[ωB97M-V//r2SCAN+rVV10] amorphous Si3N4, surface groups: 4.3 NH2/nm² + 4.3 NH/nm², Mo(CO)6 adsorbed on a full inhibitor layer of methanesulfonic acid (bound by MeSO3H + NH2* → CH3SO3* + NH3; 3.4 per nm²), cell footprint 1.16 nm² (remark: not checked against measurements; one patch of a glass that a learned potential made; the slab has a lower form): E_ads of the molecule (negative = bound) = -0.73 eV
[rev-vdW-DF2//r2SCAN+rVV10] bare Cu(111), RuO4 adsorbed on a full inhibitor layer of ethanol (bound by EtOH → C2H5O* + ½ H2; 4.7 per nm²), less one molecule per cell,, 1.48 nm² cell (remark: not checked against measurements; the inhibitors move aside, over an unknown barrier): E_ads of the molecule (negative = bound) = -2.79 eV
[rev-vdW-DF2//r2SCAN+rVV10] bare Ru(0001), tetrakis(dimethylamido)titanium adsorbed on a full inhibitor layer of acetic acid (bound by AcOH → C2H3O2* + ½ H2; 7.6 per nm²), 1.57 nm² cell (remark: not checked against measurements): E_ads of the molecule (negative = bound) = -0.47 eV
[optB88-vdW//r2SCAN+rVV10] bare tungsten(110), pentakis(dimethylamido)tantalum adsorbed on a full inhibitor layer of butanethiol (bound by BuSH → C4H9* + S* + ½ H2; 2.7 per nm²), cell footprint 1.48 nm² (remark: not checked against measurements): E_ads of the molecule (negative = bound) = -1.16 eV